Simulation summary

Q: What does r2SCAN give for WCo$_{2}$Be [Fm$\bar{3}$m, #225]?
A: The shear modulus is 107 GPa and the E-modulus is 280 GPa.

Task: estimate the r2SCAN result for BaCd$_{4}$Al$_{12}$Se$_{9}$S$_{12}$ [Fmm2, #42].
Answer: shear modulus 19 GPa and E-modulus 48 GPa

Q: What does PBEsol give for Ga$_{5}$Al$_{3}$TiO$_{14}$ [P1, #1]?
A: The shear modulus is 107 GPa and the E-modulus is 275 GPa.

Q: What does r2SCAN give for PrNi$_{2}$Sb$_{2}$ [P4/nmm, #129]?
A: The shear modulus is 33 GPa and the E-modulus is 91 GPa.

Task: estimate the r2SCAN result for CaAcGe3 [Cmcm].
Answer: shear modulus 30 GPa and E-modulus 78 GPa

Task: estimate the r2SCAN result for CsTlZnB$_{2}$O$_{5}$ [P1, #1].
Answer: shear modulus 9 GPa and E-modulus 25 GPa

Task: estimate the r2SCAN result for Ga$_{4}$As$_{2}$O$_{9}$ [Pmna, #53].
Answer: shear modulus 59 GPa and E-modulus 153 GPa

Q: What does PBEsol give for KCuSi$_{4}$O$_{9}$ [C2/m, #12]?
A: The shear modulus is 12 GPa and the E-modulus is 32 GPa.

Q: What does r2SCAN give for HfMo2O8 [Pmn21]?
A: The shear modulus is 28 GPa and the E-modulus is 72 GPa.

Q: What does r2SCAN give for K2CdO2 [C2/c]?
A: The shear modulus is 16 GPa and the E-modulus is 44 GPa.

Q: What does r2SCAN give for Cs$_{2}$AgVTeS$_{3}$ [Cc, #9]?
A: The shear modulus is 4 GPa and the E-modulus is 12 GPa.

Task: estimate the r²SCAN+U result for NiS$_{2}$O$_{7}$ [P2$_{1}$, #4].
Answer: shear modulus 29 GPa and E-modulus 72 GPa

Task: estimate the r²SCAN+rVV10 result for CuAl2SbTe2 [I-4m2].
Answer: shear modulus 28 GPa and E-modulus 73 GPa

Task: estimate the r²SCAN+rVV10 result for HfSn$_{2}$O$_{4}$ [P2$_{1}$/c, #14].
Answer: shear modulus 46 GPa and E-modulus 111 GPa

Task: estimate the r²SCAN+U result for FeAsO$_{4}$ [P3$_{1}$21, #152].
Answer: shear modulus 15 GPa and E-modulus 37 GPa

Q: What does r2SCAN give for Ba2WO2N2 [P21/c]?
A: The shear modulus is 31 GPa and the E-modulus is 81 GPa.

Q: What does r2SCAN give for AlP [P2/m, #10]?
A: The shear modulus is 49 GPa and the E-modulus is 123 GPa.

Q: What does r2SCAN give for ordered BeTe$_{0.75}$Se$_{0.25}$ [I$\bar{4}$2m, #121]?
A: The shear modulus is 46 GPa and the E-modulus is 111 GPa.

Experiment gives As4S6 (amorphous) a shear modulus of 6 GPa and a Young's modulus of 15.9 GPa (298 K).
Task: estimate the r²SCAN+rVV10 result for As$_{4}$S$_{6}$ [Fd$\bar{3}$m, #227].
Answer: shear modulus 4 GPa and E-modulus 10 GPa

Task: estimate the r²SCAN+rVV10 result for TiSn$_{3}$O$_{8}$ [P2, #3].
Answer: shear modulus 92 GPa and E-modulus 241 GPa

Task: estimate the r2SCAN result for ZnInSbTe [Pmn2$_{1}$, #31].
Answer: shear modulus 23 GPa and E-modulus 59 GPa

Q: What does r²SCAN+U+rVV10 give for V$_{2}$F$_{9}$ [Cc, #9]?
A: The shear modulus is 17 GPa and the E-modulus is 41 GPa.

Q: What does r2SCAN give for Ba$_{3}$H$_{5}$I [Cmcm, #63]?
A: The shear modulus is 18 GPa and the E-modulus is 46 GPa.

Task: estimate the r2SCAN result for IrS$_{2}$ [P$\bar{3}$m1, #164].
Answer: shear modulus 36 GPa and E-modulus 91 GPa